Computed values

With r²SCAN, we obtain for a Zn atom (bonded to 4 O at 1.99 to 2.14 Å) in a-InGaZnO (In:Ga:Zn = 1:3:2) (defect-free, quenched sample 8) (remark: such values missed their lab check; a learned potential made the glass) a quadrupole coupling C_Q of ⁶⁷Zn of 14.5 MHz and a field-gradient asymmetry η of 0.72. With RPBE, we obtain for a Si dangling bond (backed by three Si, a centre of the Pb family) near the interface of interface model 3 of SiO2 on Si(001) (0.9 Å into the Si from interface 1, total charge 0, reaction: Si-H + H2O → Si-OH + H2) (remark: one path at one site in one model; not checked against measurements) an energy of the transition state relative to the neutral passivated site alone and H2O in the gas of 1.85 eV and an energy of the final state relative to the neutral passivated site alone and H2O in the gas of 0.16 eV. Calculations on an unsupported 6-cation-layer (101) slab cleaved from ferroelectric o-ZrO2 (Pca21) (polar axis c, with 3 H2O taken up on each face and 1 × (H⁺ taken off on the positive face and H⁺ added on the negative face) per 37 Å² cell) with r²SCAN+rVV10 (remark: not checked against measurements) yield a mean bond length of O bound to 2 cations (at the polarization's positive face) of 2.01 Å and a mean Bader charge of O bound to 2 cations (at the polarization's positive face) of -1.28 e. With HSE06 on r²SCAN geometries, we obtain for a Zn atom (bonded to 4 O at 1.93 to 2.09 Å) (the lower in coupling of 2 such) in amorphous gallium zinc oxide with an atomic Ga:Zn ratio of 1:2 (defect-free, quenched sample 7) (remark: such values missed their lab check; a learned potential made the glass) a quadrupole coupling C_Q of ⁶⁷Zn of -17.5 MHz. Calculations on an O atom (neighbours Ga at 1.84 Å (which has 4 O), Ga at 1.89 Å (4 O), Zn at 1.96 Å (4 O)) in amorphous In-Ga-Zn oxide (In:Ga:Zn = 1:4:1) (defect-free, quenched sample 7) with r²SCAN ΔSCF (remark: not checked against measurements; a learned potential made the glass) yield a core-level O 1s binding-energy shift (relative to its element's mean in the defect-free film) of 0.15 eV. Calculations on an O vacancy near the interface of SiO2 on relaxed Si0.25Ge0.75(001) (5.4 Å into the amorphous SiO2 from interface 1, at a site bonded to 2 Si, Fermi level at the VBM of Si0.25Ge0.75, against O2 molecules) with r²SCAN (remark: one site in one model; not checked against measurements) yield a formation energy (charge 0) of 5.82 eV. With r²SCAN+rVV10//rev-vdW-DF2, we obtain for NH2 adsorbed on Ru(10-15) precovered with 1.2 chd per nm² (1.69 nm² cell, chd: 1,3-cyclohexadiene) (remark: the same calculation in rev-vdW-DF2 missed its lab check on clean surfaces; the clean surface's cell may differ in width) a change in adsorption energy from the clean surface (positive if weaker) of 0.17 eV. Calculations on the etch step (*O)3Si(OH) + HF(g) → (*O)2SiF(OH) + *OH (HF breaking the Si-O back bond) on α-quartz SiO2(10-10) with 7.6 vicinal silanols per nm² (1.31 nm² cell) with r²SCAN+rVV10 yield a length of the new Si-F bond in the product of 1.57 Å and a length of the new O-H bond in the product of 0.97 Å. With PBEsol on HSE06 geometries, we obtain for a substitutional Mn impurity at the Si site in Si2N2O (disilicon dinitride oxide) in Cmc21, orthorhombic (charge -2, spin 5/2, about C1 symmetry, nucleus: Si with 1 O at 1.64 Å and 3 N at 1.64 to 1.75 Å, 3.0 Å from the atom with the most spin) (remark: the isotropic part lacks core polarization) an isotropic ²⁹Si hyperfine coupling a of -4.96 MHz and an axial ²⁹Si hyperfine coupling b (A∥ = a + 2b) of -0.50 MHz. Calculations on the band of the skeletal bend at N bonded to two C and Ga (mixed with the Ga-N stretch of N bonded to two C and Ga; skeletal bend at Ga bonded to four N; one mode per cell) at the reacting site after the step SiMe3(NMe2) → SiMe3* + NMe2* on uncovered GaN(10-10) (1.0 nm² cell) with r²SCAN+rVV10 (remark: not checked against measurements; the product may have lower forms) yield an infrared intensity (per cell, field normal to the surface) of 4.8 km/mol. Calculations on a substitutional Cr impurity at the Ti site in tetragonal strontium titanium oxide (net spin 2 μB at charge 0 and 3 μB at charge -1) with r²SCAN (remark: depends on the cell's size; may include a distortion of the host itself) yield a mass-weighted displacement ΔQ between the charge states (0/-1) of 2.55 amu^½ Å and a largest displacement of an atom between the charge states (0/-1) of 0.13 Å. With r²SCAN, we obtain for Ba on Nb's site in ferroelectric LiNbO3 in R3c a Bader charge of the Ba atom (defect charge +3) of 1.65 e, a Bader charge of the Ba atom (defect charge +1) of 1.61 e, a Bader charge of the Ba atom (defect charge -1) of 1.57 e and a Bader charge of the Ba atom (defect charge -3) of 1.53 e.